According to r²SCAN+rVV10 with HSE06 band edges, a Li-for-Al substitution (LiAl) in GaAlSb2 (No. 115) (chemically ordered alloy) (remark: a further charge may be stable) has a most positive stable charge of 0.00 e and a lower end of the stable charge-state range of -2 e.
According to HSE06 hybrid DFT, a Bi-for-Ba substitution (BiBa) in tetragonal barium titanate (remark: the perfect host is probably unstable at 0 K; a further charge may be stable) has a most positive stable charge of 1 e and a lower end of the stable charge-state range of 0.00 e.
According to HSE06 hybrid DFT, interstitial Li in 2H-MoSe2 (P63/mmc) (remark: a lower state may be missing; this method missed its lab check) has a most positive stable charge of 1 e and a lower end of the stable charge-state range of 0.00 e.
According to DD-RSH-CAM, a Pt-for-Zr substitution (PtZr) in HZO (HfZrO4) (No. 65) (remark: a further charge may be stable) has a most positive stable charge of 2 e and a lower end of the stable charge-state range of -4 e.
At the HSE06 hybrid DFT level, Ce on Zr's site in ZrSiO4 (I41/amd) (remark: a further charge may be stable; not checked against measurements) shows a most positive stable charge of 0.00 e and a lower end of the stable charge-state range of -1 e.
At the r²SCAN+rVV10 with HSE06 band edges level, a Ti-for-Cd substitution (TiCd) in Mg3CdTe4 (No. 215) (chemically ordered alloy) (remark: a further charge may be stable; this method missed its lab check) shows a most positive stable charge of 2 e and a lower end of the stable charge-state range of 0.00 e.
At the HSE06 hybrid DFT level, Cu on Al's site in InAl3P4 (P-43m) (an ordered alloy) (remark: this method missed its lab check) shows a most positive stable charge of 0.00 e and a lower end of the stable charge-state range of -2 e.
According to r²SCAN with HSE06 band edges, a Bi-for-Mg substitution (BiMg) in rutile magnesium fluoride (remark: the carriers may be the host's own; a charge may not be stable) has a most positive stable charge of 2 e.